compound	case	functional	remark	¹⁷O quadrupole coupling constant (C_Q) [MHz]
low-density amorphous structure of InGaZnO4 at 4.75 grams per cubic centimetre	O atom (bonded to 2 In and 1 Zn at 2.03 to 2.13 Å), quenched, defect-free, sample ID 5	LAK on r²SCAN geometries	such values missed their lab check; a learned potential made the glass	3.73
In-Ga-O in the amorphous phase (In:Ga at. ratio 3:1)	O atom (bonded to 2 In and 1 Ga; 3.61 Å from the defect) at interstitial H (charge -1; as a hydroxyl; nearest metals In at 2.6 Å, In at 2.8 Å, In at 2.8 Å, In at 2.9 Å and Ga at 3.0 Å)	LAK on r²SCAN geometries	such values missed their lab check; a learned potential made the glass; the structure isn't a minimum in HSE06; it may ionize in a larger cell; metals trap two of the electrons, and in HSE06 such forms are almost never as stable as charge +1; includes a lasting rearrangement of the glass	5.11